Calculated properties

Cu, substitutional indium atom (InCu), 1-in-27 replacement
functional: r²SCAN+SOC
remark: doubtful: it includes the strain energy of another functional's geometry
substitution energy: 0.3 eV

CaCu₂AlS₄ (I4̄2m), aluminum-site cadmium (CdAl), 1-in-4 replacement
functional: GGA-PBEsol
substitution energy: 2.3 eV

Sr₄PdZn₃ (Pmm2), zinc-site gold (AuZn) (site 3 of 3), 1-in-12 replacement
functional: r2SCAN meta-GGA
substitution energy: -1.3 eV

Zn₄S₃Se (R3m), zinc-site copper (CuZn) (site 3 of 4), 1-in-16 replacement
functional: vdW-DF2
remark: doubtful: it includes the strain energy of another functional's geometry
substitution energy: 1.9 eV

Cs4SSe (R-3m), N substituting for S, 1 in 4
functional: GGA-PBEsol
substitution energy: 5.4 eV

Sn₂Ge₆Se₇Te (Cm), germanium-site indium (InGe) (site 1 of 5), 1-in-12 replacement
functional: MS1
remark: doubtful: it includes the strain energy of another functional's geometry
substitution energy: -0.2 eV

CoNiGe₄ (Fmmm), germanium-site silicon (SiGe), 1-in-16 replacement
functional: optB88-vdW
remark: doubtful: it includes the strain energy of another functional's geometry
substitution energy: -0.1 eV

BaPtGe₃ (I4mm), germanium-site bismuth (BiGe) (5-fold site), 1-in-15 replacement
functional: GGA-PBEsol
substitution energy: 0.5 eV

MoNiCu₂ (P4mm), nickel-site zinc (ZnNi), 1-in-8 replacement
functional: PET-OMat-S (machine-learned potential)
substitution energy: 0.1 eV

Al₂BP₂As (P3m1), phosphorus-site antimony (SbP) (next to 1 B), 1-in-18 replacement
functional: r2SCAN meta-GGA
substitution energy: 2.2 eV

In5S7 (C2/m), Br substituting for S (site 3 of 4), 1 in 21
functional: PET-OMat-S (machine-learned potential)
substitution energy: -0.3 eV

Nb₃Ir (Pm3̄n), niobium-site cadmium (CdNb), 1-in-24 replacement
functional: HSE06 hybrid DFT
remark: doubtful
substitution energy: 1.8 eV